Calculated properties

pristine (0001) facet of h-La₂O₃, etch step HBr(g) → Br (on 2 La) + H (on 1 O), with the surface's La-O formed (HBr splitting its H-Br bond, starting over La and O), 1.20 nm² cell by r2SCAN+rVV10 -> zero-point energy contribution to the adsorption energy prior to reaction 0.04 eV, ΔZPE of reaction (separated reactants → product) 0.16 eV
β-Si₃N₄(0001) surface with 6.0 NH₂ groups and 6.0 NH groups per nm², etch step (*N)2(*NH)Si(CH3) + HCl(g) → (*N)2(*NH)SiCl + CH4(g) (HCl replacing CH3), 1.50 nm² cell by r2SCAN+rVV10 (remark: a proton is already shared or passed in the adsorbed state) -> zero-point contribution to the adsorption energy of the reactant 0.14 eV
(0001)-oriented α-quartz (SiO₂) with 9.7 × 10¹⁴ geminal surface hydroxyls per cm², etch step (*O)SiF3 + SF4(g) → *OSF3 + SiF4(g) (SF4 breaking the last Si-O back bond; once the site has reacted with 1 HF), 1.44 nm² cell by r2SCAN+rVV10 -> zero-point contribution to the adsorption energy of the reactant 0.02 eV, zero-point vibrational energy (ZPVE) correction to the reaction energy, with reactants and products at infinite separation 0.00 eV